TiNbMoZn [P4mm], -2% uniaxial strain along [001]
functional: GGA-PBEsol
computed electronic band gap: 0.00 eV

BaSr2S3 [P-3m1]
functional: PBE0
computed electronic band gap: 3.94 eV

Mg2CaBN3 [P6_3/mmc], -1.5% equibiaxial strain in (0001), other strain components zero
functional: GGA-PBEsol
computed electronic band gap: 0.00 eV

Pt4Zn3Al [I4/mmm]
functional: GGA-PBEsol
computed electronic band gap: 0.00 eV